the reaction CoH* → Co* + H* on Si-terminated CoSi2(111) was studied in rev-vdW-DF2, where its dTS(Co-H), breaking bond equals 2.29 Å, its abs(ν_imag) at the TS, rigid slab equals 574 cm-1, its transition-state net Bader charge of the adsorbate equals -0.42 e and its ZPE correction to Ea,fwd equals -0.03 eV. Within rev-vdW-DF2, the surface reaction CoH(PF3)3_ads → Co(PF3)3_ads + H_ads on CoAl(110), Al/Co termination (remark: the program warned about an electronic state; a reactant or product has no intact minimum) is found to have a dTS(Co-H), breaking bond of 2.33 Å, an abs(ν_imag) at the TS, rigid slab of 455 cm-1 and a transition-state net Bader charge of the adsorbate of -1.29 e.